DFT results

Calculations on Ba4PN in P2/m with BEEF-vdW yield an energy of formation of -0.64 eV/atom.
With HSE, we obtain for MgGeTe2 in R-3m a calculated smallest direct gap of 1.754 eV.
Calculations on BaPdNiAl in R3m with GGA-PBEsol (remark: without LO-TO splitting) yield a top optical phonon of 315 cm-1.
With LDA, we obtain for In4Al3Sb4As3 in R3m a volume of 28.7 Å³/atom.